DFT results

When O2 S2 Sr2 Zr1 (space group I4/mmm) is calculated with r²SCAN, the strong-absorption edge at α = 10 × 10⁴ cm⁻¹ is 3.458 eV, the R(589 nm) is 17.11 %, the RI at 589 nm is 2.411, the extinction coefficient at 589 nm is 0.000, the RI at 193 nm is 2.762 and the extinction coefficient at 193 nm is 1.255.
When Al3 B1 N1 P3 (space group Cm) (ε_biax = +1% in the (010) plane) is calculated with mBEEF, the strong-absorption edge at α = 10 × 10⁴ cm⁻¹ is 2.929 eV, the R(589 nm) is 26.89 %, the RI at 589 nm is 3.149, the extinction coefficient at 589 nm is 0.119, the RI at 193 nm is 2.228 and the extinction coefficient at 193 nm is 2.642.
When strontium titanium oxide (Sr2Ti3O8) (space group C2/m) is calculated with GGA-PBEsol, the strong-absorption edge at α = 10 × 10⁴ cm⁻¹ is 3.380 eV, the R(589 nm) is 17.57 %, the RI at 589 nm is 2.443, the extinction coefficient at 589 nm is 0.000, the RI at 193 nm is 2.446 and the extinction coefficient at 193 nm is 1.193.
When ZrSe3 (space group P21/m) (+3% biaxial strain in the (001) plane) is calculated with r2SCAN+D3(BJ), the strong-absorption edge at α = 10 × 10⁴ cm⁻¹ is 1.918 eV, the R(589 nm) is 31.67 %, the RI at 589 nm is 3.441, the RI at 193 nm is 1.469 and the extinction coefficient at 193 nm is 2.133.